{"formula": "AgI", "sg": "F-43m", "case": "started as zinc blende", "xc": "DFT (LDA)", "calculated bandgap energy [eV]": 1.1, "experiment": "band gap = 2.8 eV (zincblende)"}